Computed values

* SiGe in Cm, -3% uniaxial strain along [100]: DFT-LDA d_max from Si to its first coordination shell 2.384 Å, strain averaged over the two transverse directions 0.731 %
* silicon(IV) oxide (SiO2) in Cc, uniaxially strained by -2.4% along [010]: r²SCAN d_max from Si to its first coordination shell 1.617 Å, strain averaged over the two transverse directions -0.261 %
* GeSiO4 in Cmmm, -0.8% uniaxial strain along [100]: GGA-PBEsol d_max from Si to its first coordination shell 1.803 Å, strain averaged over the two transverse directions 0.106 %